Simulation summary

Se4Tl3V (space group I-43m, No. 217) by r2SCAN+rVV10 => shear modulus 9 GPa, Young's modulus of elasticity 24 GPa
Co3Fe2Ge (space group P-3m1, No. 164) by r²SCAN => calculated energy band gap 0.00 eV
cadmium selenide (space group P3_221, No. 154), temperature: 600, bands: hse06, doping: 21 by r2SCAN's bands fitted to HSE06's (with spin-orbit coupling) => bandgap of the input band structure (HSE06 with spin-orbit coupling, negative if the bands overlap) 0.93 eV
Mg3SSe2 (space group P-3m1, No. 164) by r2SCAN+rVV10 => K0 72 GPa
HfTa4Re5 (space group P4/mmm) by r²SCAN => K0 278 GPa
Cl3InNa (space group P2_1, No. 4), temperature: 900, bands: hse06, carriers: electrons, doping: 19 by AMSET without the carriers' screening of phonons (r2SCAN's bands fitted to HSE06's, with spin-orbit coupling) => AMSET-predicted Seebeck coefficient α at 900 K for 10¹⁹ cm⁻³ electron doping -452 μV/K, AMSET-calculated power factor (PF) at 900 K, maximised over electron concentration 0.4 μW/(cm K²), n-type PF_max at 900 K (AMSET, best axis) 0.5 μW/(cm K²), n-type power factor anisotropy at 900 K (AMSET, best-axis peak over worst-axis value at the same doping) 2.1, ZT at optimal n-type doping (T = 900 K, assumed κL) 0.04
CsCl-type Mg0.5Hg0.5 by r²SCAN => shear modulus 15 GPa, Young's modulus of elasticity 42 GPa
Cr3S4-type FeS4Ti2 by r2SCAN, from the Fermi surface => average plasma frequency ωp 2.12 eV